a free-standing (101) film of 5 cation layers cut from tetragonal (P42/nmc) HfO2, indexed on a 3.6 × 3.6 × 5.2 Å cell, with 2 × (O replaced by 2 F) on each face per 45 Å² cell; r²SCAN+rVV10 (remark: not checked against measurements; it may have no barrier to the lower form; only metastable; the k-mesh can miss a band edge); mean IE of the two faces 9.23 eV; average electron affinity (EA) of the top and bottom surfaces 3.86 eV; calculated band gap Eg (counting any surface states) 5.37 eV
substrate-free Hf0.5Zr0.5O2 film 8 cation layers thick, cut parallel to the (001) plane of the monoclinic P21/c crystal, Hf and Zr alternating from plane to plane, clean and uncapped; one-shot HSE06 on r²SCAN+rVV10 orbitals and geometries (remark: this method missed its lab check; the k-mesh can miss a band edge); IE from the bulk valence band edge (higher-E_vac face) 8.48 eV; ionisation energy from the bulk band edge (face with the lower vacuum level) 8.31 eV